Relaxed structures from a DFT study of these cases:
- a Ge vacancy with added 4 H near the interface of pseudomorphic Si0.5Ge0.5 on Si(001)
- a Ge vacancy near the interface of pseudomorphic Si0.5Ge0.5 on Si(001)

They can include metastable forms and reference structures, such as a clean host or a free molecule. Learned potentials proposed many of the starting structures, and made any amorphous part.

A periodic cell (Ge59H4Si180, charge +1, net moment 1 μB), relaxed in r2SCAN:
243
Lattice="12.174 0 0 0 12.174 0 0 0 33.1968" pbc="T T T"
Ge 7.913 0.587 0.693
Si 11.591 1.811 0.682
Si 3.045 3.016 0.735
Si 6.675 4.257 0.674
Ge 10.345 5.464 0.672
Ge 1.833 6.664 0.718
Si 5.466 7.957 0.688
Ge 9.12 9.154 0.702
Ge 0.63 10.303 0.704
Si 4.269 11.566 0.727
Ge 6.075 6.101 2.048
Ge 0.029 0.012 2.112
Si 3.654 1.199 2.111
Ge 7.255 2.443 2.104
Ge 10.998 3.622 2.102
Si 2.414 4.811 2.11
Ge 9.786 7.309 2.128
Si 1.231 8.489 2.124
Si 4.895 9.754 2.091
Si 8.485 10.95 2.123
Si 1.867 0.602 3.511
Si 5.452 1.78 3.506
Ge 9.129 3.031 3.517
Si 0.629 4.248 3.517
Ge 4.231 5.47 3.49
Ge 7.899 6.715 3.517
Si 11.637 7.869 3.512
Ge 3.062 9.141 3.502
Si 6.687 10.345 3.498
Ge 10.322 11.546 3.502
Ge 1.229 2.417 4.934
Ge 4.87 3.611 4.919
Si 0.028 6.056 4.882
Si 3.655 7.299 4.891
Si 7.284 8.544 4.885
Ge 10.995 9.688 4.897
Si 2.472 10.99 4.898
Si 6.086 12.153 4.879
Ge 9.727 1.199 4.98
Ge 8.498 4.862 4.956
Si 7.849 0.594 6.304
Si 3.054 3.04 6.338
Si 6.683 4.211 6.336
Ge 10.397 5.464 6.334
Ge 1.851 6.656 6.295
Ge 5.477 7.894 6.285
Ge 9.121 9.068 6.3
Ge 0.647 10.403 6.32
Si 4.281 11.577 6.259
Si 11.58 1.8 6.358
Ge 3.68 1.2 7.712
Si 7.247 2.391 7.681
Si 10.996 3.612 7.707
Si 2.497 4.844 7.707
Ge 6.089 6.039 7.747
Si 9.729 7.265 7.744
Ge 1.214 8.512 7.728
Ge 4.854 9.766 7.696
Ge 8.541 10.958 7.692
Si 0.012 0.022 7.766
Ge 9.114 2.978 9.024
Si 1.85 0.596 9.112
Si 5.488 1.854 9.134
Ge 0.669 4.221 9.097
Si 4.251 5.439 9.144
Si 7.933 6.684 9.108
Ge 6.704 10.355 9.14
Si 10.373 11.505 9.095
Ge 11.531 7.893 9.167
Ge 3.035 9.149 9.175
Ge 9.711 1.133 10.487
Si 1.316 2.399 10.501
Si 4.839 3.636 10.525
Ge 8.494 4.82 10.48
Si 0.096 6.057 10.514
Si 10.933 9.746 10.546
Si 2.407 11.003 10.528
Ge 6.108 0.05 10.567
Ge 3.664 7.264 10.573
Ge 7.306 8.474 10.555
Ge 11.616 1.781 11.806
Ge 10.534 5.026 11.75
Si 3.053 3.055 11.947
Si 9.128 9.166 11.924
Ge 0.57 10.437 11.936
Ge 4.213 11.609 11.948
Si 7.937 0.602 11.996
Ge 6.665 4.208 11.958
Si 1.826 6.661 11.969
Si 5.488 7.886 11.968
H 11.09 3.307 12.208
H 10.207 5.978 13.074
Si 3.63 1.264 13.349
Ge 1.212 8.531 13.329
Ge 4.882 9.734 13.337
Si 12.125 0.07 13.406
Si 7.293 2.396 13.376
Si 2.47 4.872 13.356
Ge 6.069 6.082 13.405
Si 8.558 10.962 13.358
Ge 9.643 7.508 13.562
H 10.107 3.465 13.983
H 11.764 3.93 13.985
Ge 1.817 0.648 14.75
Ge 5.449 1.831 14.779
Si 8.98 3.055 14.842
Si 0.738 4.323 14.819
Si 4.234 5.468 14.796
Ge 3.059 9.095 14.793
Ge 6.721 10.39 14.771
Si 10.336 11.589 14.761
Si 7.85 6.68 14.858
Ge 11.595 8.007 14.867
Si 6.075 0.015 16.2
Ge 9.705 1.232 16.186
Ge 1.233 2.482 16.226
Si 4.86 3.68 16.184
Si 8.484 4.88 16.216
Ge 0.018 6.091 16.227
Si 3.649 7.264 16.198
Ge 7.286 8.535 16.231
Si 10.945 9.843 16.222
Ge 2.432 10.97 16.2
Si 7.874 0.609 17.584
Si 11.548 1.853 17.583
Si 3.085 3.068 17.596
Si 6.665 4.283 17.572
Si 10.317 5.471 17.573
Si 1.852 6.719 17.606
Si 5.431 7.91 17.593
Si 9.149 9.163 17.584
Si 0.588 10.386 17.596
Si 4.278 11.584 17.58
Si 12.165 0.035 18.948
Si 3.665 1.231 18.944
Si 7.287 2.451 18.93
Si 10.939 3.665 18.946
Si 6.071 6.098 18.948
Si 9.743 7.318 18.926
Si 1.212 8.548 18.94
Si 4.852 9.751 18.941
Si 8.506 10.971 18.946
Si 2.445 4.883 18.954
Si 1.827 0.631 20.296
Si 5.479 1.839 20.308
Si 9.113 3.053 20.297
Si 0.604 4.273 20.294
Si 4.259 5.491 20.319
Si 7.91 6.711 20.287
Si 11.564 7.919 20.294
Si 3.031 9.155 20.306
Si 6.684 10.349 20.3
Si 10.337 11.584 20.298
Si 10.949 9.75 21.649
Si 6.084 0.007 21.658
Si 9.728 1.23 21.66
Si 1.213 2.45 21.657
Si 4.868 3.662 21.669
Si 8.515 4.884 21.651
Si 12.172 6.096 21.656
Si 3.645 7.323 21.662
Si 7.3 8.528 21.657
Si 2.426 10.978 21.661
Si 7.908 0.613 23.018
Si 11.56 1.836 23.012
Si 3.038 3.054 23.019
Si 6.696 4.272 23.019
Si 10.344 5.486 23.011
Si 1.821 6.706 23.017
Si 5.475 7.922 23.017
Si 9.128 9.137 23.013
Si 0.599 10.359 23.012
Si 4.257 11.577 23.016
Si 12.166 0.009 24.372
Si 3.648 1.227 24.374
Si 7.303 2.441 24.374
Si 10.953 3.661 24.372
Si 2.431 4.879 24.375
Si 6.084 6.095 24.377
Si 9.737 7.31 24.372
Si 1.21 8.532 24.372
Si 4.866 9.748 24.372
Si 8.519 10.961 24.375
Si 1.821 0.616 25.728
Si 5.476 1.832 25.73
Si 9.13 3.046 25.732
Si 0.605 4.269 25.731
Si 4.259 5.481 25.733
Si 7.913 6.699 25.732
Si 11.561 7.919 25.733
Si 3.04 9.136 25.726
Si 6.692 10.35 25.731
Si 10.343 11.57 25.734
Si 6.084 0.003 27.086
Si 9.738 1.221 27.094
Si 1.216 2.442 27.088
Si 4.87 3.654 27.09
Si 8.52 4.87 27.091
Si 12.171 6.093 27.092
Si 3.647 7.308 27.085
Si 7.302 8.523 27.089
Si 10.952 9.744 27.093
Si 2.433 10.962 27.083
Si 7.908 0.609 28.447
Si 11.569 1.828 28.448
Si 3.044 3.046 28.446
Si 10.346 5.477 28.45
Si 1.825 6.7 28.448
Si 5.474 7.907 28.441
Si 0.611 10.353 28.442
Si 4.258 11.566 28.442
Si 6.696 4.256 28.45
Si 9.125 9.133 28.45
Si 0.012 0.003 29.805
Si 3.65 1.216 29.803
Si 7.299 2.427 29.812
Si 10.96 3.65 29.808
Si 2.439 4.873 29.805
Si 6.08 6.081 29.803
Si 9.73 7.302 29.805
Si 1.218 8.53 29.803
Si 4.868 9.734 29.792
Si 8.519 10.961 29.808
Si 11.562 7.914 31.15
Si 1.837 0.602 31.175
Si 5.466 1.823 31.17
Si 9.132 3.032 31.162
Si 0.62 4.25 31.162
Si 4.26 5.475 31.174
Si 7.9 6.691 31.162
Si 3.05 9.13 31.16
Si 6.685 10.345 31.155
Si 10.358 11.569 31.153
Si 9.77 1.215 32.522
Si 1.237 2.43 32.536
Si 4.846 3.642 32.54
Si 8.487 4.85 32.507
Si 0.006 6.086 32.49
Si 3.668 7.313 32.522
Si 7.28 8.518 32.513
Si 10.959 9.741 32.5
Si 2.474 10.953 32.531
Si 6.058 12.159 32.517

A periodic cell (Ge59H4Si180, charge +1, net moment 1 μB), relaxed in r2SCAN:
243
Lattice="12.174 0 0 0 12.174 0 0 0 33.1968" pbc="T T T"
Ge 7.908 0.602 0.692
Si 11.588 1.826 0.68
Si 3.043 3.031 0.734
Si 6.674 4.272 0.676
Ge 10.343 5.478 0.672
Ge 1.831 6.678 0.72
Si 5.463 7.971 0.691
Ge 9.114 9.169 0.705
Ge 0.623 10.318 0.701
Si 4.266 11.581 0.725
Ge 0.024 0.029 2.111
Si 3.653 1.217 2.109
Ge 7.251 2.459 2.107
Ge 10.995 3.637 2.102
Si 2.412 4.826 2.112
Ge 6.073 6.117 2.053
Ge 9.781 7.326 2.13
Si 1.223 8.507 2.122
Si 4.892 9.774 2.092
Si 8.478 10.97 2.125
Si 1.863 0.626 3.507
Si 5.447 1.798 3.51
Ge 9.126 3.05 3.517
Si 0.625 4.269 3.518
Ge 4.23 5.484 3.494
Ge 7.898 6.738 3.524
Si 11.631 7.889 3.514
Ge 3.054 9.167 3.495
Si 6.68 10.371 3.505
Ge 10.318 11.567 3.5
Si 6.079 0.007 4.895
Ge 1.223 2.438 4.935
Ge 4.866 3.626 4.93
Si 0.02 6.077 4.885
Si 3.648 7.327 4.878
Si 7.282 8.575 4.89
Ge 10.988 9.714 4.898
Si 2.468 11.02 4.896
Ge 9.722 1.22 4.983
Ge 8.493 4.881 4.959
Si 7.851 0.621 6.316
Si 3.041 3.065 6.346
Si 6.683 4.227 6.344
Ge 10.39 5.486 6.339
Ge 1.851 6.691 6.283
Ge 5.465 7.922 6.272
Ge 9.121 9.099 6.31
Ge 0.646 10.435 6.314
Si 4.267 11.605 6.272
Si 11.575 1.826 6.36
Ge 3.66 1.231 7.738
Si 7.265 2.419 7.703
Si 10.984 3.63 7.715
Si 2.493 4.886 7.702
Ge 6.074 6.071 7.724
Si 9.718 7.293 7.746
Ge 1.212 8.55 7.715
Ge 4.851 9.788 7.698
Ge 8.543 10.996 7.716
Si 12.166 0.046 7.771
Si 1.817 0.596 9.14
Si 5.494 1.865 9.138
Ge 9.126 3.012 9.073
Ge 0.648 4.304 9.084
Si 4.257 5.458 9.138
Si 7.904 6.711 9.089
Ge 11.539 7.933 9.144
Ge 6.702 10.367 9.145
Si 10.379 11.537 9.129
Ge 3.035 9.161 9.172
Si 1.458 2.521 10.427
Ge 9.72 1.165 10.541
Si 4.881 3.659 10.52
Ge 8.503 4.894 10.468
Si 0.064 6.122 10.518
Si 2.396 10.999 10.548
Ge 6.088 0.054 10.569
Ge 3.669 7.274 10.575
Ge 7.315 8.496 10.56
Si 10.905 9.752 10.556
H 0.281 2.482 11.462
Ge 10.376 5.524 11.828
Ge 0.57 10.374 11.93
Si 7.914 0.588 12
Si 3.126 3.073 11.967
Ge 6.702 4.228 11.951
Si 1.832 6.652 11.956
Si 5.499 7.883 11.965
Si 9.13 9.143 11.966
Ge 4.209 11.598 11.956
Ge 11.149 1.894 12.361
H 10.76 4.183 12.484
Ge 1.219 8.495 13.342
Ge 4.885 9.721 13.342
Si 3.631 1.248 13.359
Si 7.308 2.401 13.37
Si 2.48 4.874 13.36
Ge 6.08 6.081 13.409
Ge 9.715 7.286 13.373
Si 8.553 10.952 13.359
Si 12.124 12.141 13.413
H 11.836 3.788 13.953
H 10.128 3.52 14.115
Ge 1.808 0.611 14.747
Ge 5.463 1.82 14.779
Si 0.756 4.272 14.817
Si 4.247 5.459 14.796
Si 7.918 6.644 14.798
Ge 11.553 7.927 14.802
Ge 3.065 9.072 14.794
Ge 6.729 10.366 14.774
Si 10.337 11.52 14.782
Si 8.973 3.032 14.887
Ge 9.712 1.186 16.19
Ge 1.244 2.445 16.232
Si 4.859 3.664 16.185
Si 8.46 4.869 16.233
Ge 0.01 6.054 16.2
Si 3.653 7.245 16.202
Ge 7.314 8.482 16.194
Si 10.935 9.753 16.204
Ge 2.439 10.944 16.2
Si 6.079 12.168 16.199
Si 7.878 0.58 17.586
Si 11.551 1.822 17.583
Si 3.092 3.038 17.599
Si 6.653 4.267 17.585
Si 10.316 5.439 17.567
Si 1.844 6.685 17.59
Si 5.454 7.883 17.572
Si 9.146 9.121 17.584
Si 0.579 10.341 17.572
Si 4.284 11.561 17.579
Si 3.671 1.205 18.947
Si 7.288 2.429 18.928
Si 10.939 3.638 18.943
Si 2.442 4.859 18.948
Si 9.743 7.284 18.927
Si 1.211 8.517 18.929
Si 4.866 9.722 18.928
Si 8.508 10.938 18.942
Si 12.165 12.169 18.933
Si 6.065 6.082 18.955
Si 1.825 0.602 20.287
Si 5.483 1.817 20.31
Si 9.114 3.031 20.295
Si 0.603 4.25 20.29
Si 4.252 5.473 20.319
Si 7.911 6.686 20.29
Si 11.565 7.896 20.29
Si 3.037 9.128 20.289
Si 6.688 10.325 20.299
Si 10.339 11.559 20.292
Si 1.213 2.426 21.649
Si 10.951 9.728 21.645
Si 9.729 1.208 21.654
Si 4.867 3.644 21.666
Si 8.515 4.862 21.653
Si -0.001 6.076 21.654
Si 3.642 7.306 21.66
Si 7.302 8.507 21.658
Si 2.43 10.953 21.651
Si 6.087 12.159 21.657
Si 7.91 0.596 23.017
Si 11.56 1.82 23.008
Si 3.036 3.037 23.013
Si 6.694 4.256 23.018
Si 10.344 5.471 23.009
Si 1.819 6.692 23.016
Si 5.474 7.906 23.015
Si 9.129 9.122 23.011
Si 0.602 10.342 23.006
Si 4.257 11.56 23.011
Si 3.647 1.212 24.369
Si 7.303 2.427 24.372
Si 10.954 3.647 24.369
Si 2.431 4.865 24.371
Si 6.083 6.082 24.375
Si 9.737 7.297 24.37
Si 1.209 8.52 24.371
Si 4.866 9.735 24.369
Si 8.521 10.947 24.374
Si 12.168 12.169 24.367
Si 1.821 0.608 25.726
Si 5.475 1.822 25.727
Si 9.13 3.038 25.73
Si 0.604 4.261 25.729
Si 4.257 5.473 25.73
Si 7.912 6.691 25.73
Si 11.56 7.912 25.732
Si 3.039 9.128 25.725
Si 6.692 10.342 25.729
Si 10.345 11.562 25.731
Si 9.738 1.215 27.091
Si 1.215 2.437 27.085
Si 4.869 3.647 27.087
Si 8.52 4.864 27.089
Si 12.17 6.087 27.09
Si 3.646 7.302 27.083
Si 7.301 8.518 27.087
Si 10.952 9.738 27.092
Si 2.432 10.957 27.081
Si 6.083 12.171 27.084
Si 7.906 0.608 28.445
Si 11.567 1.828 28.446
Si 3.043 3.046 28.445
Si 6.694 4.256 28.448
Si 10.345 5.477 28.448
Si 1.824 6.7 28.448
Si 5.472 7.907 28.439
Si 9.123 9.132 28.449
Si 0.61 10.353 28.442
Si 4.257 11.566 28.441
Si 0.01 0.005 29.804
Si 3.648 1.219 29.802
Si 7.298 2.43 29.81
Si 10.959 3.652 29.807
Si 2.438 4.875 29.804
Si 6.078 6.083 29.802
Si 9.728 7.303 29.804
Si 1.216 8.532 29.803
Si 4.866 9.735 29.791
Si 8.516 10.962 29.807
Si 1.835 0.609 31.174
Si 5.465 1.832 31.169
Si 9.13 3.04 31.161
Si 0.619 4.258 31.161
Si 4.259 5.483 31.174
Si 7.898 6.698 31.162
Si 11.559 7.922 31.15
Si 3.047 9.136 31.16
Si 6.682 10.352 31.155
Si 10.354 11.577 31.152
Si 9.766 1.225 32.521
Si 1.236 2.439 32.535
Si 4.846 3.653 32.54
Si 8.485 4.859 32.507
Si 0.005 6.096 32.49
Si 3.667 7.322 32.524
Si 7.277 8.527 32.514
Si 10.952 9.751 32.499
Si 2.47 10.962 32.53
Si 6.056 12.17 32.515

A periodic cell (Ge59H4Si180, charge +1, net moment 1 μB), relaxed in r2SCAN:
243
Lattice="12.174 0 0 0 12.174 0 0 0 33.1968" pbc="T T T"
Ge 7.9 0.596 0.693
Si 11.581 1.82 0.678
Si 3.037 3.025 0.733
Si 6.666 4.265 0.674
Ge 10.337 5.471 0.669
Ge 1.825 6.672 0.717
Si 5.455 7.965 0.689
Ge 9.107 9.162 0.702
Ge 0.616 10.313 0.7
Si 4.257 11.573 0.727
Ge 0.014 0.025 2.112
Si 3.643 1.211 2.111
Ge 7.24 2.455 2.11
Ge 10.987 3.632 2.103
Si 2.404 4.821 2.113
Ge 6.062 6.109 2.051
Ge 9.773 7.318 2.129
Si 1.214 8.501 2.121
Si 4.881 9.764 2.095
Si 8.47 10.963 2.124
Si 1.854 0.617 3.508
Si 5.436 1.791 3.513
Ge 9.12 3.041 3.517
Si 0.619 4.259 3.52
Ge 4.223 5.476 3.496
Ge 7.89 6.723 3.519
Si 11.626 7.879 3.512
Ge 3.044 9.15 3.5
Si 6.674 10.36 3.502
Ge 10.308 11.557 3.501
Ge 1.215 2.43 4.94
Ge 4.853 3.621 4.937
Si 0.013 6.069 4.886
Si 3.631 7.309 4.891
Si 7.27 8.559 4.886
Ge 10.979 9.703 4.898
Si 2.457 11.008 4.894
Si 6.075 12.171 4.891
Ge 9.715 1.213 4.988
Ge 8.486 4.873 4.962
Si 7.841 0.614 6.318
Si 6.677 4.218 6.345
Ge 10.386 5.476 6.34
Ge 1.838 6.66 6.305
Ge 5.457 7.906 6.275
Ge 9.109 9.08 6.303
Ge 0.637 10.422 6.314
Si 4.264 11.59 6.261
Si 11.568 1.812 6.365
Si 3.031 3.054 6.355
Ge 3.664 1.209 7.723
Si 7.256 2.415 7.713
Si 10.983 3.627 7.718
Si 2.455 4.85 7.741
Ge 6.06 6.058 7.733
Si 9.709 7.281 7.748
Ge 1.2 8.535 7.717
Ge 4.84 9.777 7.695
Ge 8.531 10.975 7.703
Si 12.172 0.034 7.774
Si 1.835 0.602 9.124
Si 5.479 1.86 9.137
Ge 9.124 3.015 9.067
Ge 0.623 4.232 9.145
Si 4.239 5.439 9.143
Si 7.895 6.699 9.095
Ge 6.69 10.364 9.141
Si 10.362 11.527 9.111
Ge 11.531 7.915 9.153
Ge 3.029 9.146 9.172
Ge 9.714 1.157 10.513
Si 1.29 2.395 10.526
Si 4.83 3.639 10.534
Ge 8.482 4.883 10.483
Si 0.046 6.096 10.528
Si 10.906 9.752 10.547
Si 2.394 10.993 10.53
Ge 6.096 0.06 10.571
Ge 3.656 7.26 10.576
Ge 7.305 8.498 10.559
Ge 10.326 5.611 11.84
Ge 11.64 1.687 11.854
Si 3.048 3.036 11.95
Ge 6.663 4.225 11.95
Ge 0.583 10.348 11.934
Ge 4.207 11.595 11.946
Si 7.926 0.621 11.999
Si 1.821 6.63 11.962
Si 5.488 7.882 11.963
Si 9.114 9.196 11.956
H 11.229 2.906 12.653
H 10.668 4.432 12.722
Ge 1.217 8.475 13.337
Ge 4.877 9.723 13.338
Si 3.625 1.247 13.352
Si 7.292 2.415 13.372
Si 2.463 4.85 13.357
Ge 6.066 6.084 13.409
Ge 9.684 7.366 13.367
Si 8.541 10.989 13.353
Si 12.147 12.133 13.388
H 10.137 3.391 14.072
H 11.761 3.912 14.062
Ge 1.812 0.612 14.743
Ge 5.453 1.819 14.772
Si 4.231 5.454 14.79
Si 7.91 6.662 14.79
Ge 11.546 7.942 14.801
Ge 3.059 9.073 14.792
Ge 6.725 10.375 14.768
Si 10.339 11.555 14.756
Si 8.969 3.017 14.878
Si 0.755 4.307 14.854
Ge 9.701 1.188 16.194
Ge 1.236 2.448 16.227
Si 4.858 3.666 16.18
Si 8.483 4.875 16.202
Ge 0.018 6.089 16.224
Si 3.651 7.248 16.198
Ge 7.31 8.492 16.191
Si 10.935 9.782 16.185
Ge 2.43 10.948 16.199
Si 6.071 12.172 16.196
Si 7.871 0.578 17.587
Si 11.546 1.829 17.581
Si 3.088 3.042 17.594
Si 6.667 4.273 17.562
Si 10.318 5.452 17.565
Si 1.85 6.71 17.604
Si 5.452 7.89 17.569
Si 9.149 9.136 17.571
Si 0.573 10.351 17.571
Si 4.279 11.564 17.577
Si 12.159 0.004 18.933
Si 3.666 1.211 18.943
Si 7.287 2.436 18.918
Si 10.936 3.647 18.938
Si 2.44 4.866 18.943
Si 6.07 6.083 18.941
Si 9.741 7.297 18.919
Si 1.209 8.535 18.938
Si 4.86 9.727 18.926
Si 8.503 10.939 18.941
Si 1.822 0.609 20.285
Si 5.482 1.824 20.302
Si 9.111 3.037 20.29
Si 0.601 4.257 20.286
Si 4.255 5.477 20.308
Si 7.91 6.695 20.283
Si 11.561 7.903 20.289
Si 3.035 9.141 20.294
Si 6.684 10.328 20.297
Si 10.334 11.564 20.291
Si 1.208 2.433 21.646
Si 8.512 4.869 21.646
Si 10.946 9.734 21.645
Si 9.724 1.214 21.651
Si 4.864 3.649 21.66
Si 12.169 6.082 21.65
Si 3.641 7.309 21.653
Si 7.296 8.51 21.656
Si 2.427 10.963 21.653
Si 6.084 12.165 21.651
Si 7.906 0.601 23.014
Si 11.556 1.825 23.005
Si 3.033 3.042 23.009
Si 6.692 4.261 23.013
Si 10.34 5.475 23.005
Si 1.818 6.696 23.011
Si 5.47 7.909 23.013
Si 9.124 9.126 23.01
Si 0.598 10.347 23.006
Si 4.255 11.568 23.01
Si 12.162 -0.001 24.366
Si 3.643 1.219 24.368
Si 7.298 2.432 24.368
Si 10.948 3.651 24.366
Si 2.426 4.869 24.368
Si 6.078 6.085 24.372
Si 9.732 7.3 24.367
Si 1.205 8.523 24.367
Si 4.861 9.739 24.366
Si 8.514 10.951 24.371
Si 1.816 0.611 25.723
Si 5.471 1.827 25.725
Si 9.125 3.04 25.727
Si 0.6 4.264 25.726
Si 4.252 5.475 25.728
Si 7.907 6.693 25.728
Si 11.556 7.914 25.728
Si 3.034 9.131 25.722
Si 6.687 10.345 25.727
Si 10.339 11.564 25.729
Si 6.077 -0.001 27.082
Si 9.731 1.217 27.089
Si 1.209 2.439 27.083
Si 4.862 3.65 27.086
Si 8.513 4.865 27.087
Si 12.164 6.089 27.087
Si 3.639 7.304 27.08
Si 7.294 8.519 27.085
Si 10.945 9.74 27.089
Si 2.425 10.959 27.079
Si 7.9 0.609 28.443
Si 11.562 1.828 28.444
Si 3.037 3.046 28.443
Si 6.689 4.256 28.447
Si 10.339 5.477 28.446
Si 1.818 6.7 28.445
Si 5.466 7.907 28.437
Si 9.117 9.133 28.447
Si 0.603 10.353 28.44
Si 4.25 11.566 28.439
Si 0.002 0.005 29.803
Si 3.641 1.218 29.8
Si 7.29 2.429 29.809
Si 10.951 3.652 29.805
Si 2.431 4.875 29.801
Si 6.071 6.082 29.8
Si 9.721 7.303 29.802
Si 1.209 8.532 29.8
Si 4.858 9.735 29.79
Si 8.508 10.962 29.805
Si 11.553 7.919 31.148
Si 1.828 0.607 31.172
Si 5.457 1.828 31.168
Si 9.124 3.038 31.159
Si 0.613 4.255 31.159
Si 4.253 5.48 31.171
Si 7.891 6.696 31.16
Si 3.04 9.134 31.159
Si 6.675 10.35 31.154
Si 10.346 11.574 31.151
Si 9.757 1.223 32.521
Si 1.228 2.437 32.534
Si 4.837 3.649 32.538
Si 8.477 4.856 32.506
Si 12.171 6.093 32.488
Si 3.658 7.319 32.521
Si 7.268 8.524 32.513
Si 10.945 9.748 32.498
Si 2.462 10.959 32.529
Si 6.046 12.166 32.516
